Calculated properties

crystal	space group	expt.	functional	result
Cs3PbGe2Br9	P-3m1	-	r²SCAN+rVV10	electric field gradient Vzz at Pb -0.72 ×10²¹ V/m²; lead electric field gradient (EFG) asymmetry parameter 0.00; electric field gradient Vzz at Ge 0.021 ×10²¹ V/m²; germanium electric field gradient (EFG) asymmetry parameter 0.00; absolute value of the nuclear quadrupole coupling constant of germanium 0.098 MHz; highest ν_NQR(Ge) 0.016 MHz
MnAu2Zn6	C2/m	-	r²SCAN	mean atoms-in-molecules (AIM) basin volume for Mn 11.8 Å³; mean atoms-in-molecules (AIM) basin volume for Au 20.9 Å³; mean atoms-in-molecules (AIM) basin volume for Zn 13.5 Å³
ZrCuAu	I4mm	-	r²SCAN	⟨q_Bader⟩(Zr) 1.59 e; ⟨q_Bader⟩(Cu) -0.40 e; ⟨q_Bader⟩(Au) -1.19 e
LiSrCeCl6	P-31c	-	r²SCAN+U	electron effective mass for density of states calculations 28 m₀; effective DOS Nc (T = 300 K) 3.7e+21 cm⁻³; E(next same-spin CB) − E(lowest CB) 0.00 eV; separation between Ec↑ and Ec↓ 0.84 eV; valence-band density-of-states effective mass 28 m₀; VB effective density of states at 300 K 3.7e+21 cm⁻³
Ti4Nb4Mo3	C2/m	-	r²SCAN	minimum niobium–molybdenum bond distance d_min 2.68 Å; minimum titanium–molybdenum bond distance d_min 2.69 Å
TiVB2	Amm2	-	r²SCAN	ΔEf -0.9 eV atom⁻¹
YCu3Te3	Pnnm	YCu3Te3 (trigonal, P-3): band gap = 0.72 eV (thermal gap from conductivity)	HSE06	calculated Eg^dir 0.97 eV; calculated Eg (with SOC) 0.70 eV; calculated minimum direct band gap with spin-orbit coupling 0.70 eV
Na2SeO3	P21/c	-	r²SCAN	minimum selenium–oxygen bond distance d_min 1.70 Å; minimum sodium–oxygen bond distance d_min 2.34 Å
TiNiRhAu	Pmmm	-	r²SCAN	resistivity–mean free path product along the worst axis 49.2 ×10⁻¹⁶ Ω m²
HfNiBC	P4/nmm	-	r²SCAN	real part of the relative permittivity at 633 nm -3.6; dielectric loss factor ε″ at 633 nm wavelength 16
Ru2Rh3Pt	Cmcm	-	r²SCAN	ħω_p (intraband, unscreened) 5.83 eV; lowest principal unscreened plasma frequency 4.86 eV; lowest plasmon energy 9.51 eV; −ε1/ε2 at 633 nm 0.96; solar absorptance of an opaque sample 19 %; luminous transmittance of a 10 nm thick film 10 %
Ba3InAlGe2	Imm2	-	r²SCAN	cell volume per atom 33 Å3/atom